First-principles data

According to HSE06, the (100) face of InGa4PAs4 (Imm2) (film thickness 8.1 Å) has a computed smallest valence-to-conduction band gap at the same k-point of 1.836 eV.